First-principles data

Cu(CF2C(O)CHC(CF3)O)(cod) adsorbed on Al/Cu-terminated η2-CuAl(001) (axes b < c < a), cod: 1,5-cyclooctadiene by rev-vdW-DF2 -> longest O-C bond length within the adsorbate 1.44 Å, longest C-F bond length within the adsorbate 1.41 Å